Calculated properties

orthorhombic Na₂AgAuO₂ [Fmmm]
functional: HSEsol
calculated E_gap: 2.39 eV

orthorhombic LuMn₂SiN [Cmcm]
functional: HSE
calculated E_gap: 0.00 eV

TiV9O25 [P-1]
functional: HSE
calculated E_gap: 1.93 eV

trigonal Cs₂Ge₂Si₂O₉ [P3̄]
functional: HSE
calculated E_gap: 5.44 eV

tetragonal BaLaPd₄GeSi₃ [P4/nmm]
functional: r²SCAN
calculated E_gap: 0.00 eV

rhombohedral KGdN₂H₂ [R3̄m]
functional: HSE
calculated E_gap: 2.76 eV

trigonal SrMg₂N₂ [P3̄m1]
functional: evGW0
calculated E_gap: 3.51 eV

orthorhombic Ba₄GaON₃ [Pbca]
functional: r²SCAN
calculated E_gap: 1.55 eV

AgAlSiS4 [I-4]
functional: HSE
calculated E_gap: 3.69 eV

rhombohedral YOCl
functional: HSEsol
calculated E_gap: 5.78 eV

cubic Sb(SO₄)F₃ [P2₁3]
functional: HSE
calculated E_gap: 5.41 eV

orthorhombic CuGa₃Se₅ [C222]
functional: HSE
calculated E_gap: 0.61 eV
measured: CuGa3Se5 (phase not stated): band gap 1.8 eV

Ba2PdH4 [P21/m]
functional: r²SCAN+rVV10
calculated E_gap: 1.43 eV

monoclinic Ga₂AlIrO₆ [P2₁/m]
functional: HSE
calculated E_gap: 2.63 eV

tetragonal Tl₄TiO₄ [P4₂/n]
functional: DD-r²SCANH with spin-orbit coupling
calculated E_gap: 2.98 eV

Lu2Te3 [R-3m]
functional: HSE06+D3
calculated E_gap: 1.20 eV